1. MgO, S migration by the interstitial mechanism, rock-salt, charge 0: HSE06 (remark: In earlier runs, with structures that HSE06 relaxed itself, its barrier was 1.36 eV, so r2SCAN's may not suit this or the later methods; this method missed its lab check) migration barrier (in all three dimensions) 1.10 eV
2. C54 Si2Ti, v_Si migration, path: the easiest: r2SCAN on a learned potential's paths migration barrier 0.40 eV
3. rhombohedral LiO3Ta, diffusion of interstitial Ru, charge state +4, unpaired electrons: 2: HSE06 (remark: In r2SCAN the search met a form with two or more host atoms on other elements' sites, 1.9 eV under the path's top) migration barrier (in all three dimensions) 3.19 eV
4. anatase O2Ti, diffusion of interstitial C, charge state +4: RPA+ on HSE06's orbitals (remark: this method missed its lab check) migration barrier (in all three dimensions) 1.38 eV
5. garnet Al5O12Y3, diffusion of interstitial Ni, charge state 0: r2SCAN migration barrier (in all three dimensions) 0.64 eV
6. orthorhombic F3Y, diffusion of interstitial N, charge state -3: RPA+ on r2SCAN's orbitals (remark: r2SCAN's barrier changed by +0.31 eV from the smaller supercell to the larger, so it may not be converged in the cell's size; this method missed its lab check) migration barrier (along [0 0 1]) 1.61 eV
7. SiC (P63mc), Mn migration by the interstitial mechanism, 4H, charge +2, unpaired electrons: 5: HSE06 migration barrier (within the (0 0 1) plane) 2.19 eV
8. bixbyite In2O3, vacancy-mediated Hf diffusion on the In sublattice, charge state -2: r2SCAN migration barrier (in all three dimensions) 2.98 eV, top of the highest hop in which the guest moves 2.98 eV